First-principles data

O vacancy near the interface of amorphous HfO2 on monolayer WSe2, 2.0 Å from interface 1 on the amorphous HfO2 side
functional: HSE06+D3(BJ)
remark: one site in one model; one charge is only metastable; the defect moves or rebonds away from this site; includes a wider rearrangement of the stack; a lower structure may be missing; this method missed its lab check
E(+2/+1) − Ev, 1L-WSe2: 2.08 eV
E(+2/0) − Ev, 1L-WSe2: 1.84 eV

non-crystalline SiO2 with 1 mol of OH per 6 mol of Si (simulation cell Si36O75H6), one CH4 molecule, most stable location in one simulation box, center-to-nearest-atom distance in undisturbed glass: 3.14 Å, shortest contact: H···O 2.69 Å
functional: rev-vdW-DF2 on r²SCAN+rVV10 geometries
remark: not checked against measurements; the glass is a bond-switching model
E(host + dissolved gas) − E(host) − E(free gas): -0.30 eV

Ge(100)-(2×1):H with H–Ge–Ge–H dimers, Hf atom (in C6H18HfN3; bonded to 3 N, and to Ge of the surface) of the adsorbed product of the step Ge-H* + Hf(NMe2)4 → Ge-Hf(NMe2)3* + HNMe2, θ = 0.78 nm⁻²
functional: r²SCAN on r²SCAN+rVV10 geometries
remark: the product may have lower forms; less sure, as electrons probably drifted into a level that the hole pulls down
Bader charge on core-ionised Hf, counting the hole's positive charge: 2.00 e
Bader electrons gained by the adsorbate upon core-hole creation (overestimates the charge transfer): 0.44

pristine CoSi2(111) terminated by a complete Si–Co–Si triple layer, C atom (bonded to 3 H and N; one of 4 alike) of intact adsorbed SiH2(NMe2)2, θ = 0.91 nm⁻²
functional: RPBE ΔSCF on r²SCAN+rVV10 geometries
remark: not checked against measurements; partly dissociated, with a bond stretched by over 18%
core-level C 1s binding-energy shift (relative to C bonded to 3 H and N in gaseous SiH2(NMe2)2, after adding the adsorbate-free surface's work function): -0.85 eV

aminated monoclinic HfO2(001), with 3.8 bridging NH2 and 3.8 bridging OH per nm², band of the rock of NH2 bonded to two Hf (4 modes per cell), 1.1 nm² cell
functional: rev-vdW-DF2
remark: such values missed their lab check in r2SCAN+rVV10
intensity-weighted harmonic frequency ΣI_iω_i/ΣI_i: 574 cm-1

monoclinic Ga2O3, interstitial Ga (Ga_i), charge +1, atom: Ga with 4 O at 1.79 to 1.93 Å, 2.7 Å from the defect
functional: DFT-r2SCAN
net Bader charge on Ga in the ground state: 1.88 e
Bader charge difference Δq of Ga (defective minus pristine crystal): -0.03 e

amorphous SiO2 with 4.1 OH per nm², reaction O-H* + MoCl5 → O-MoCl4* + HCl at a full inhibitor layer of pinacolborane (bound by HBpin + H* → BC6H12O2* + H2; 2.8 per nm²), less one molecule per cell,, 1.45 nm² cell
functional: r²SCAN+rVV10
remark: one patch of a glass that a learned potential made; the slab has a lower form
Bader charge of the reacting O atom at the transition state: -1.38 e
Bader charge of the reacting H atom at the transition state: 0.48 e
Bader charge of the reacting Mo atom at the transition state: 2.19 e
Bader charge of the reacting Cl atom at the transition state: -0.48 e

gaseous PdOBr, name: bromooxopalladium
functional: PBE0-D3(BJ)//ωB97X-D3(BJ)
remark: not checked against measurements; a ground state's spin is unsure
adiabatic ionisation potential (AIP): 10.03 eV

N on O's site in amorphous In-Zn oxide (In:Zn = 5:1), at an O site originally bonded to Zn at 1.93 Å, In at 2.10 Å, In at 2.14 Å
functional: HISS
remark: a learned potential made the glass; not checked against measurements, and a related check on crystals missed; one site in one model
ΔE_rxn of O vacancy filling (½N2 reference, charge 0 → -1, EF = EC, negative when favored): 0.74 eV
ΔE_rxn of O vacancy filling (½N2 reference, charge +2 → -1, EF = EC, negative when favored): 1.63 eV

TS of the silylation RhCl(CO)2(g) + SiH4(g) → Rh(SiH3)(CO)2(g) + HCl(g), on the singlet surface
functional: ωB97X-D3(BJ)
d(Rh–Cl) of the breaking bond: 2.44 Å
Mayer bond order of the breaking Rh–Cl bond: 0.47
d(H–Si) of the breaking bond: 2.05 Å
Mayer bond order of the breaking H–Si bond: 0.18
length of the developing rhodium–silicon bond: 2.44 Å
BO_Mayer(Rh–Si) of the forming bond: 0.68

neutral He atom interacting with a neutral Fe atom in vacuum, different orbitals for different spins, lowest state found
functional: scalar-relativistic MP2
remark: unlike r2SCAN's
net number of unpaired spins at a separation of 0.7 Å: 2

one Pd atom on free-standing monolayer 1T-HfS2 with two S vacancies, one in each face and as close as they can be, where it lands, in a periodic sheet of 46 atoms
functional: r²SCAN+rVV10
HOMO level, with the atom-side vacuum level as zero: -4.97 eV
energy of the lowest unoccupied state referenced to the atom-side vacuum level: -4.84 eV

the aqueous cleavage of the W-O bond of WO2(OH)-OWO2OH (a cluster model of WO3) by F⁻, 3 further explicit waters, etchant at 1 mol/L, a path on which the metal first binds the new group
functional: r²SCAN-D4/SMD//B3LYP-D4
remark: this method missed its lab check; the change with temperature is unreliable; the metal has fewer neighbors than in many solids, so may react far more easily than its film; the metal may hold too few waters; ωB97M-V's barriers on metals are below measured ones; forms with a further bridge, which can be much lower, were left out
log10 of the reaction rate per bond in 1/s from the Eyring equation at 80 °C with 1 M etchant: 7.3

TiN(111), with a full layer of O in the places of the next N, and H on one O in three, trimethylaluminium adsorbed, 0.93 nm² cell, gas at 10 Pa
functional: transition-state theory on r²SCAN+rVV10
remark: not checked against measurements
log10(θ) at adsorption-desorption equilibrium for the intact molecule, 250 °C, reactions ignored: -0.1

aqueous conversion of [Cu(SO4)2(H2O)4]²⁻ (octahedral, doublet, ligand bound by 2 sulfuryl O) to [Cu(SO4)2(H2O)3]²⁻ (square pyramidal, doublet, ligand bound by 2 sulfuryl O), balanced by liquid water; ligand, in any protonation state: sulfate
functional: r²SCAN-D4/SMD//B3LYP-D4 with no outer waters
remark: not checked against measurements
Gibbs energy change under standard-state conditions at 25 °C: -6.6 kJ/mol

amorphous InGaZnO4 of low density (5.24 g/cm³), Ga atom (bonded to 5 O; to 4 O without the defect; 2.84 Å from the defect) at an O vacancy (charge +2; the missing O was bonded to 1 In, 1 Ga and 1 Zn; nearest metals In at 2.2 Å, Zn at 2.2 Å, Ga at 2.8 Å, Zn at 3.1 Å and In at 3.5 Å)
functional: HSE06 on r²SCAN geometries
remark: such values missed their lab check; a learned potential made the glass; includes a lasting rearrangement of the glass
gallium-71 quadrupolar coupling C_Q: -21.3 MHz